Computed values

| Crystal | Symmetry | Theory | Surface energy [J/m²] |
|---|---|---|---|
| (011̄3)-oriented trigonal Ca₃Y₃Bi₂Te₄ surface | P3̄m1, No. 164 | r²SCAN+rVV10 | 0.7 |